DFT results

Ge4Si3Sn in R3m, No. 160 (-1.2% isotropic strain within the (10-10) plane) was studied in SevenNet-0 (machine-learned potential), where its volume equals 23.3 Å3/atom.
Within PBEsol, Si5Sn in I-4m2, No. 119 is found to have a volumetric mass density of 3.240 g cm⁻³, an avg. NN distance rNN of 2.404 Å, a lattice parameter along the a axis of 3.964 Å, a c of 16.91 Å and an average of the 4 shortest interatomic distances from the Sn site of 2.545 Å.